formula  space group  system  method  N Bader charge averaged over 2 atoms located 3.3 Å from the center of the defect [e]  N Bader charge averaged over 2 atoms located 3.5 Å from the center of the defect [e]  q$_{Bader}$(N) for one atom 3.7 Å from the defect center [e]
β-N$_4$Si$_3$  P6$_3$/m, No. 176  (Mg$_{\mathrm{Si}}$ + V$_{\mathrm{N}}$) complex, charge +1, on the N site with 3 Si at 1.73 Å  r²SCAN  -2.30  -2.30  -2.29